{"formula": "Ti2Si (titanium silicide)", "sg": "P-62m", "xc": "MS-PBEl", "D(E) averaged from about 0.4 eV below to about 0.4 eV above EF [states/eV per atom]": 0.664}
{"formula": "ordered HgS0.5Se0.5", "sg": "I-42d", "xc": "HSE06", "calculated energy separation between the highest filled and lowest empty states [eV]": 0.042}
{"formula": "α-germanium(II) selenide", "case": "Fe-on-Ge substitution, 1 out of 16", "xc": "PBEsol+DMFT", "largest persistent d-electron local moment in the paramagnet [μB]": 3.840, "highest instantaneous on-site magnetic moment of the d electrons [μB]": 3.872}
{"formula": "rock-salt stannous telluride", "case": "P-on-Sn substitution, 1 out of 16", "observed": "undoped SnTe (rock-salt, Fm-3m): band gap = 0.3 eV (0 K, direct)", "xc": "HSE06", "calculated width of the largest electronic gap close to EF [eV]": 0.307, "calculated energy separation between the highest filled and lowest empty states [eV]": 0.000}
{"formula": "Ti-Ni compound Ti3Ni2", "sg": "P4/mmm", "case": "(110) surface plane, 8.4 Å slab", "xc": "HSE06", "vacuum work function [eV]": 3.97}
{"formula": "Ta-Ni compound TaNi5", "sg": "Cmmm", "case": "Sc-on-Ta substitution, 1 out of 6", "xc": "PBEsol", "substitution energy E_sub [eV]": -0.06}
{"formula": "B2 ScIr", "sg": "Pm-3m", "case": "neutral Ir vacancy, 32-atom cell", "xc": "LDA", "remark": "doubtful", "total spin magnetic moment of the cell [μB]": 0.001, "max. atomic spin moment ms [μB]": 0.000}
{"formula": "Ba-Ca-Zn compound BaCaZn", "sg": "P4/mmm", "xc": "PBEsol", "D(E) averaged from about 0.4 eV below to about 0.4 eV above EF [states/eV per atom]": 0.910, "modulus of rigidity (Hill average) [GPa]": 13.59, "Hill Young's modulus EH [GPa]": 33.37, "elastic stiffness coefficient c11 [GPa]": 43.07, "elastic stiffness coefficient c12 [GPa]": 9.12, "elastic stiffness coefficient c13 [GPa]": 12.93}
{"formula": "Ca-Ag-Al compound Ca2AgAl7", "sg": "P4mm", "case": "Pb-on-Ag substitution, 1 out of 4", "xc": "r²SCAN+SOC", "remark": "doubtful", "substitution energy E_sub [eV]": 0.96}
{"formula": "AcOH (110)", "sg": "F-43m", "case": "8.3 Å slab", "xc": "HSE06", "calculated direct gap Eg,dir [eV]": 4.029}
{"formula": "Hf5Si3", "sg": "P63/mcm", "case": "Co substituting for Si, 1 in 12", "xc": "HSE06", "substitution energy E_sub [eV]": 2.83}
{"formula": "Hf3Ta4NbC8", "sg": "P2/m", "case": "B substituting for C (next to 3 Hf, 1 Nb and 2 Ta), 1 in 16", "xc": "r²SCAN", "lattice parameter a [Å]": 6.421, "unit-cell edge length b [Å]": 3.202, "cell parameter along the c axis [Å]": 9.066, "average of the 6 shortest interatomic distances from the doping site [Å]": 2.278, "change in average atomic volume [%]": 0.566}
{"formula": "magnesium heptaboride", "sg": "C2/m", "case": "Cd-on-B substitution (site 2 of 5), 1 out of 56", "xc": "r²SCAN", "substitution energy E_sub [eV]": 6.69}
{"formula": "Ca4LaSe5 (calcium lanthanum selenide)", "case": "thin (001)-oriented layer, around 15 Å thick, {100} surface in the parent cubic setting, substitutional Mg on the outermost Ca sites", "xc": "SG4", "vacuum work function [eV]": 3.73}
{"formula": "face-centered cubic iridium", "case": "Ge substitutional, 1 out of 27", "xc": "HSE06", "D(E) averaged from about 0.4 eV below to about 0.4 eV above EF [states/eV per atom]": 0.671}
{"formula": "Ru2PtNiAl4", "sg": "P4mm", "case": "(110) surface, 4.3 Å film", "xc": "PBEsol", "calculated band-gap energy [eV]": 0.00}
{"formula": "In2Al4AsPSb4", "sg": "Cm", "xc": "HSE06", "formation energy referenced to the P3m1 phases of InAl2PSb2 and InAl2AsSb2 [meV/atom]": -0.309}
{"formula": "HfTiSnS6 (hafnium titanium tin sulfide)", "sg": "R3", "xc": "HSE06+D3(BJ)", "me* [m0]": 0.75}
{"formula": "vanadium trifluoride oxide", "sg": "P21/c", "case": "2D sheet, 2-layer", "xc": "r²SCAN", "calculated direct gap Eg,dir [eV]": 3.881}
{"formula": "Ga3Al2P3Sb2", "sg": "R3m", "case": "(11-20) surface, 8.1 Å film", "xc": "HISS+SOC", "remark": "doubtful: this k-mesh is coarse for a metal", "ionization potential [eV]": 5.57}
{"formula": "TiPd7", "sg": "I4/mmm", "case": "(100) surface, 9.7 Å film", "xc": "PBEsol", "vacuum work function [eV]": 4.92}
{"formula": "aluminium", "sg": "I4/mmm", "case": "Pb substitutional, 1 out of 36", "xc": "HSE06", "D(E) averaged from about 0.4 eV below to about 0.4 eV above EF [states/eV per atom]": 0.348}
{"formula": "InNiO3 (indium nickel oxide)", "sg": "Pnma", "case": "(001) surface plane, 10.2 Å slab", "xc": "BEEF-vdW", "magnetic moment [μ_B/atom]": 0.19}
{"formula": "Ti3N (titanium nitride)", "sg": "R-3c", "xc": "HSE06", "D(E) averaged from about 0.4 eV below to about 0.4 eV above EF [states/eV per atom]": 0.496}
{"formula": "Zr4OsRu3Fe4Sn4", "sg": "P-43m", "xc": "PET-OMat-S (machine-learned potential)", "formation energy referenced to the P-43m phases of ZrRuFeSn and ZrOsFeSn [meV/atom]": 0.434, "Voigt-Reuss-Hill Poisson ratio ν_VRH": 0.268, "speed of sound (longitudinal, polycrystalline) [km/s]": 5.417, "speed of sound (shear waves, polycrystal) [km/s]": 3.051, "elastic Debye temperature θD [K]": 399.6}
{"formula": "BeAg2SnS4 (beryllium silver tin sulfide)", "sg": "I-42m", "xc": "r²SCAN+SOC", "me* [m0]": 0.20}
{"formula": "RbUAuSe3 (rubidium uranium gold selenide)", "sg": "Cmcm", "case": "(110) surface plane, 11.9 Å slab", "xc": "LDA", "magnetic moment [μ_B/atom]": 0.33}
{"formula": "Ca-La-Pt-In compound CaLaPt4In2", "sg": "P-6m2", "case": "(11-20) surface plane, 4.6 Å slab", "xc": "PBEsol", "vacuum work function [eV]": 3.64}
{"formula": "CaAgF4", "sg": "I41/a", "xc": "PBEsol", "cell volume per atom [Å³/atom]": 13.7}
{"formula": "MgSnSi2O6", "case": "neutral Mg-on-Si antisite in a sheet, 30-atom cell, from the pure elements", "xc": "LDA", "remark": "doubtful: it includes the strain energy of another functional's geometry", "ΔEf [eV]": 5.25}
{"formula": "Mo-Ir compound Mo3Ir", "sg": "Pm-3n", "case": "Li-on-Ir substitution, 1 out of 8", "xc": "r²SCAN+SOC", "D(E) averaged from about 0.4 eV below to about 0.4 eV above EF [states/eV per atom]": 0.957}
{"formula": "Ag-Cu-Pd compound Ag4CuPd5", "sg": "Amm2", "xc": "r²SCAN", "D(E) averaged from about 0.4 eV below to about 0.4 eV above EF [states/eV per atom]": 0.575, "formation energy referenced to the I4/mmm phases of Ag2Cu3 and Ag2Pd3 [meV/atom]": -30.82}